Computed values

DFT-r2SCAN gives thenardite-type silver sulphate a frequency of the most intense Raman mode of 962 cm-1, a percentage share of the strongest Raman line in the spectrum's area of 60, an absolute Raman scattering efficiency of the strongest line of 250 ×10⁻⁹ per cm per sr, a total Raman scattering efficiency of 420 ×10⁻⁹ per cm per sr and an average electronic dielectric constant of 3.35.
r2SCAN+rVV10 and r2SCAN predicts that ordered CdTe0.5Se0.5 (I-42d) has a frequency of the most intense Raman mode of 124 cm-1, a percentage share of the strongest Raman line in the spectrum's area of 49, an absolute Raman scattering efficiency of the strongest line of 280 ×10⁻⁹ per cm per sr, a total Raman scattering efficiency of 590 ×10⁻⁹ per cm per sr and an average electronic dielectric constant of 7.08.
r2SCAN+rVV10 and r2SCAN predicts that HLiO3PTl (C2) has a frequency of the most intense Raman mode of 55 cm-1, a percentage share of the strongest Raman line in the spectrum's area of 18, an absolute Raman scattering efficiency of the strongest line of 150 ×10⁻⁹ per cm per sr, a total Raman scattering efficiency of 850 ×10⁻⁹ per cm per sr and an average electronic dielectric constant of 3.36.
DFT-r2SCAN predicts that Ag2MgSSe3Si (Cm) has a frequency of the most intense Raman mode of 262 cm-1, a percentage share of the strongest Raman line in the spectrum's area of 31, an absolute Raman scattering efficiency of the strongest line of 970 ×10⁻⁹ per cm per sr, a total Raman scattering efficiency of 3200 ×10⁻⁹ per cm per sr and an average electronic dielectric constant of 5.98.
DFT-r2SCAN gives silver tetrafluoroaurate (I4/mcm) a frequency of the most intense Raman mode of 516 cm-1, a percentage share of the strongest Raman line in the spectrum's area of 51, an absolute Raman scattering efficiency of the strongest line of 18000 ×10⁻⁹ per cm per sr, a total Raman scattering efficiency of 34000 ×10⁻⁹ per cm per sr and an average electronic dielectric constant of 4.06.
r2SCAN+rVV10 and r2SCAN gives Al2CaSe4 (Cccm) a frequency of the most intense Raman mode of 218 cm-1, a percentage share of the strongest Raman line in the spectrum's area of 56, an absolute Raman scattering efficiency of the strongest line of 1300 ×10⁻⁹ per cm per sr, a total Raman scattering efficiency of 2300 ×10⁻⁹ per cm per sr and an average electronic dielectric constant of 5.38.
DFT-r2SCAN predicts that SnGe4O9 (C2) has a frequency of the most intense Raman mode of 551 cm-1, a percentage share of the strongest Raman line in the spectrum's area of 24, an absolute Raman scattering efficiency of the strongest line of 160 ×10⁻⁹ per cm per sr, a total Raman scattering efficiency of 650 ×10⁻⁹ per cm per sr and an average electronic dielectric constant of 3.73.
DFT-r2SCAN predicts that PbFCl-type lanthanum fluoride sulfide has a frequency of the most intense Raman mode of 163 cm-1, a percentage share of the strongest Raman line in the spectrum's area of 35, an absolute Raman scattering efficiency of the strongest line of 110 ×10⁻⁹ per cm per sr, a total Raman scattering efficiency of 320 ×10⁻⁹ per cm per sr and an average electronic dielectric constant of 5.20.
r2SCAN+rVV10 and r2SCAN gives CaBr2·6H2O (P321) a frequency of the most intense Raman mode of 3571 cm-1, a percentage share of the strongest Raman line in the spectrum's area of 31, an absolute Raman scattering efficiency of the strongest line of 160 ×10⁻⁹ per cm per sr, a total Raman scattering efficiency of 510 ×10⁻⁹ per cm per sr and an average electronic dielectric constant of 2.58.
DFT-r2SCAN gives O4SrTlV (P212121) a frequency of the most intense Raman mode of 847 cm-1, a percentage share of the strongest Raman line in the spectrum's area of 33, an absolute Raman scattering efficiency of the strongest line of 380 ×10⁻⁹ per cm per sr, a total Raman scattering efficiency of 1200 ×10⁻⁹ per cm per sr and an average electronic dielectric constant of 4.18.
DFT-r2SCAN gives ScTiTaO6 (P42nm) a frequency of the most intense Raman mode of 437 cm-1, a percentage share of the strongest Raman line in the spectrum's area of 24, an absolute Raman scattering efficiency of the strongest line of 340 ×10⁻⁹ per cm per sr, a total Raman scattering efficiency of 1400 ×10⁻⁹ per cm per sr and an average electronic dielectric constant of 5.51.
r2SCAN+rVV10 and r2SCAN gives AlBa2LaS5 (Cmc21) a frequency of the most intense Raman mode of 277 cm-1, a percentage share of the strongest Raman line in the spectrum's area of 14, an absolute Raman scattering efficiency of the strongest line of 110 ×10⁻⁹ per cm per sr, a total Raman scattering efficiency of 790 ×10⁻⁹ per cm per sr and an average electronic dielectric constant of 4.88.
DFT-r2SCAN predicts that ClCu3S3Te (R3m) has a frequency of the most intense Raman mode of 353 cm-1, a percentage share of the strongest Raman line in the spectrum's area of 49, an absolute Raman scattering efficiency of the strongest line of 29000 ×10⁻⁹ per cm per sr, a total Raman scattering efficiency of 60000 ×10⁻⁹ per cm per sr and an average electronic dielectric constant of 8.84.
DFT-r2SCAN predicts that Nb2O7Sn2 (C2/m) has a frequency of the most intense Raman mode of 763 cm-1, a percentage share of the strongest Raman line in the spectrum's area of 49, an absolute Raman scattering efficiency of the strongest line of 3000 ×10⁻⁹ per cm per sr, a total Raman scattering efficiency of 6100 ×10⁻⁹ per cm per sr and an average electronic dielectric constant of 5.75.
r2SCAN+rVV10 and r2SCAN predicts that Au3NbSe2Te2 (Cmm2) has a frequency of the most intense Raman mode of 180 cm-1, a percentage share of the strongest Raman line in the spectrum's area of 31, an absolute Raman scattering efficiency of the strongest line of 5600 ×10⁻⁹ per cm per sr, a total Raman scattering efficiency of 18000 ×10⁻⁹ per cm per sr and an average electronic dielectric constant of 9.12.
r2SCAN+rVV10 and r2SCAN gives GeI2 (P63mc) a frequency of the most intense Raman mode of 105 cm-1, a percentage share of the strongest Raman line in the spectrum's area of 86, an absolute Raman scattering efficiency of the strongest line of 3200 ×10⁻⁹ per cm per sr, a total Raman scattering efficiency of 3700 ×10⁻⁹ per cm per sr and an average electronic dielectric constant of 7.26.
DFT-r2SCAN gives Cu2SiSe3 (Cmc21) a frequency of the most intense Raman mode of 191 cm-1, a percentage share of the strongest Raman line in the spectrum's area of 22, an absolute Raman scattering efficiency of the strongest line of 6900 ×10⁻⁹ per cm per sr, a total Raman scattering efficiency of 32000 ×10⁻⁹ per cm per sr and an average electronic dielectric constant of 9.65.
r2SCAN+rVV10 and r2SCAN predicts that AgInSnTe4 (I-4) has a frequency of the most intense Raman mode of 122 cm-1, a percentage share of the strongest Raman line in the spectrum's area of 29, an absolute Raman scattering efficiency of the strongest line of 32000 ×10⁻⁹ per cm per sr, a total Raman scattering efficiency of 110000 ×10⁻⁹ per cm per sr and an average electronic dielectric constant of 10.61.
DFT-r2SCAN predicts that tin(IV) selenite (P21/c) has a frequency of the most intense Raman mode of 409 cm-1, a percentage share of the strongest Raman line in the spectrum's area of 26, an absolute Raman scattering efficiency of the strongest line of 190 ×10⁻⁹ per cm per sr, a total Raman scattering efficiency of 750 ×10⁻⁹ per cm per sr and an average electronic dielectric constant of 3.35.
r2SCAN+rVV10 and r2SCAN gives α-cadmium indium selenide a frequency of the most intense Raman mode of 143 cm-1, a percentage share of the strongest Raman line in the spectrum's area of 51, an absolute Raman scattering efficiency of the strongest line of 3800 ×10⁻⁹ per cm per sr, a total Raman scattering efficiency of 7400 ×10⁻⁹ per cm per sr and an average electronic dielectric constant of 6.69.
DFT-r2SCAN predicts that K3B3O4(OH)4·2H2O (Cmc21) has a frequency of the most intense Raman mode of 3270 cm-1, a percentage share of the strongest Raman line in the spectrum's area of 25, an absolute Raman scattering efficiency of the strongest line of 45 ×10⁻⁹ per cm per sr, a total Raman scattering efficiency of 180 ×10⁻⁹ per cm per sr and an average electronic dielectric constant of 2.32.
DFT-r2SCAN gives Cu4S4Ti (I-42m) a frequency of the most intense Raman mode of 406 cm-1, a percentage share of the strongest Raman line in the spectrum's area of 42, an absolute Raman scattering efficiency of the strongest line of 8100 ×10⁻⁹ per cm per sr, a total Raman scattering efficiency of 20000 ×10⁻⁹ per cm per sr and an average electronic dielectric constant of 9.14.
r2SCAN+rVV10 and r2SCAN gives S5SnSr4 (I4) a frequency of the most intense Raman mode of 185 cm-1, a percentage share of the strongest Raman line in the spectrum's area of 56, an absolute Raman scattering efficiency of the strongest line of 3900 ×10⁻⁹ per cm per sr, a total Raman scattering efficiency of 6800 ×10⁻⁹ per cm per sr and an average electronic dielectric constant of 5.42.
DFT-r2SCAN gives Al4As4SeZn (R3m) a frequency of the most intense Raman mode of 361 cm-1, a percentage share of the strongest Raman line in the spectrum's area of 31, an absolute Raman scattering efficiency of the strongest line of 240 ×10⁻⁹ per cm per sr, a total Raman scattering efficiency of 750 ×10⁻⁹ per cm per sr and an average electronic dielectric constant of 7.87.
DFT-r2SCAN predicts that Ag2Ga2TeS3 (C2) has a frequency of the most intense Raman mode of 285 cm-1, a percentage share of the strongest Raman line in the spectrum's area of 27, an absolute Raman scattering efficiency of the strongest line of 1700 ×10⁻⁹ per cm per sr, a total Raman scattering efficiency of 6400 ×10⁻⁹ per cm per sr and an average electronic dielectric constant of 7.09.
r2SCAN+rVV10 and r2SCAN gives vanadium(V) oxyfluoride (P21/c) a frequency of the most intense Raman mode of 935 cm-1, a percentage share of the strongest Raman line in the spectrum's area of 25, an absolute Raman scattering efficiency of the strongest line of 740 ×10⁻⁹ per cm per sr, a total Raman scattering efficiency of 3000 ×10⁻⁹ per cm per sr and an average electronic dielectric constant of 3.22.
DFT-r2SCAN predicts that hexagonal monocalcium aluminate has a frequency of the most intense Raman mode of 519 cm-1, a percentage share of the strongest Raman line in the spectrum's area of 35, an absolute Raman scattering efficiency of the strongest line of 27 ×10⁻⁹ per cm per sr, a total Raman scattering efficiency of 76 ×10⁻⁹ per cm per sr and an average electronic dielectric constant of 2.77.
DFT-r2SCAN predicts that K2Li14O14Zr3 (Immm) has a frequency of the most intense Raman mode of 123 cm-1, a percentage share of the strongest Raman line in the spectrum's area of 9, an absolute Raman scattering efficiency of the strongest line of 13 ×10⁻⁹ per cm per sr, a total Raman scattering efficiency of 140 ×10⁻⁹ per cm per sr and an average electronic dielectric constant of 3.12.
r2SCAN+rVV10 and r2SCAN predicts that Ca2Bi10O17 (P1) has a frequency of the most intense Raman mode of 100 cm-1, a percentage share of the strongest Raman line in the spectrum's area of 8, an absolute Raman scattering efficiency of the strongest line of 310 ×10⁻⁹ per cm per sr, a total Raman scattering efficiency of 3700 ×10⁻⁹ per cm per sr and an average electronic dielectric constant of 5.40.
r2SCAN+rVV10 and r2SCAN predicts that V2O5 (C2/m) has a frequency of the most intense Raman mode of 156 cm-1, a percentage share of the strongest Raman line in the spectrum's area of 31, an absolute Raman scattering efficiency of the strongest line of 2200 ×10⁻⁹ per cm per sr, a total Raman scattering efficiency of 7200 ×10⁻⁹ per cm per sr and an average electronic dielectric constant of 5.29. In experiments on V2O5 (Pmmn), the electronic permittivity is 4.
r2SCAN+rVV10 and r2SCAN predicts that pyrite-type MgTe2 (Pa-3) has a frequency of the most intense Raman mode of 184 cm-1, a percentage share of the strongest Raman line in the spectrum's area of 44, an absolute Raman scattering efficiency of the strongest line of 14000 ×10⁻⁹ per cm per sr, a total Raman scattering efficiency of 31000 ×10⁻⁹ per cm per sr and an average electronic dielectric constant of 8.76.
DFT-r2SCAN predicts that Li2S4SnZn (Pc) has a frequency of the most intense Raman mode of 339 cm-1, a percentage share of the strongest Raman line in the spectrum's area of 15, an absolute Raman scattering efficiency of the strongest line of 310 ×10⁻⁹ per cm per sr, a total Raman scattering efficiency of 2100 ×10⁻⁹ per cm per sr and an average electronic dielectric constant of 4.64.